Computed values

K5BiWO4 (No. 166) by G₀W₀@r2SCAN (with r2SCAN's spin-orbit coupling added) → smallest direct bandgap in single-shot GW (G₀W₀) with spin–orbit effects 1.42 eV, calculated minimum direct gap minus fundamental gap from G0W0 with spin-orbit coupling 0.00 eV
KSCN (No. 46) by G₀W₀@r2SCAN → smallest direct bandgap in single-shot GW (G₀W₀) with spin–orbit effects 7.21 eV, calculated minimum direct gap minus fundamental gap from G0W0 with spin-orbit coupling 0.15 eV
Li3BiTe3 (No. 161) by G₀W₀@r2SCAN (with r2SCAN's spin-orbit coupling added) → smallest direct bandgap in single-shot GW (G₀W₀) with spin–orbit effects 2.46 eV, calculated minimum direct gap minus fundamental gap from G0W0 with spin-orbit coupling 0.34 eV
Tl2Cd2TeO6 (No. 12) by G₀W₀@r2SCAN (with r2SCAN's spin-orbit coupling added) → smallest direct bandgap in single-shot GW (G₀W₀) with spin–orbit effects 2.84 eV, calculated minimum direct gap minus fundamental gap from G0W0 with spin-orbit coupling 0.34 eV
GaSi2P (No. 160) by G₀W₀@r2SCAN (with r2SCAN's spin-orbit coupling added) → smallest direct bandgap in single-shot GW (G₀W₀) with spin–orbit effects 2.11 eV, calculated minimum direct gap minus fundamental gap from G0W0 with spin-orbit coupling 0.47 eV
Sn3PF3 (No. 161) by G₀W₀@r2SCAN (with r2SCAN's spin-orbit coupling added) → smallest direct bandgap in single-shot GW (G₀W₀) with spin–orbit effects 2.30 eV, calculated minimum direct gap minus fundamental gap from G0W0 with spin-orbit coupling 0.29 eV
ordered KSn0.5Ge0.5H3 (No. 160) by G₀W₀@r2SCAN (with r2SCAN's spin-orbit coupling added) → smallest direct bandgap in single-shot GW (G₀W₀) with spin–orbit effects 3.43 eV, calculated minimum direct gap minus fundamental gap from G0W0 with spin-orbit coupling 0.02 eV
Cd2SiF6 (No. 160) by G₀W₀@r2SCAN (with r2SCAN's spin-orbit coupling added) → smallest direct bandgap in single-shot GW (G₀W₀) with spin–orbit effects 4.87 eV, calculated minimum direct gap minus fundamental gap from G0W0 with spin-orbit coupling 0.39 eV
zincblende MgTe by G₀W₀@r2SCAN (with r2SCAN's spin-orbit coupling added) → smallest direct bandgap in single-shot GW (G₀W₀) with spin–orbit effects 3.93 eV, calculated minimum direct gap minus fundamental gap from G0W0 with spin-orbit coupling 0.00 eV